DFT results

At the rev-vdW-DF2 level, N-terminated ε-TaN(10-11) with one Ta atom 3.7 Å below the surface replaced by W shows a W height above the topmost atoms of the clean surface of -3.71 Å, an off-center displacement of W of 0.01 Å, a W–N NN distance of 2.12 Å, a W–Ta NN distance of 2.93 Å, a q_Bader(W) of 1.55 e and a maximal displacement magnitude among host atoms of 0.04 Å.